transition-state theory on optB88-vdW//r²SCAN+rVV10 gives the reaction [C4H9S]* + RuCpEt(CO)2 → [C4H9S]Ru(C5H5)Et(CO)* + CO (RuCpEt(CO)2 = dicarbonyl(cyclopentadienyl)(ethyl)ruthenium) at a full inhibitor layer of butanethiol (bound by BuSH → C4H9S* + ½ H2; 5.6 per nm²), less one molecule per cell, on pristine (100) surface of TiN (in-plane cell area 1.78 nm², pressure of the gas 10 Pa) (remark: not checked against measurements; a higher saddle may lie on the way; from a constrained structure, not a true saddle; the reference layer relaxed to a lower form; with estimated vibrations) a log10 of the reaction probability at 250 °C of -31.6.